Simulation summary

| compound | space group | case | theory | remark | theoretical smallest direct gap [eV] |
|---|---|---|---|---|---|
| HHgCl$_{3}$ | P$\bar{1}$ | P = 1.5 GPa | r²SCAN+D4 | - | 3.317 |
| Cu2HgGeSe2Te2 | Fmm2 | - | HSE06 | doubtful | 0.370 |
| Sr$_{2}$Bi$_{2}$O$_{2}$S$_{3}$ | C2/m | - | HSE06 | - | 2.175 |
| ScAlN$_{2}$ | P$\bar{4}$m2 | P = 8 GPa | HSE06 | - | 4.213 |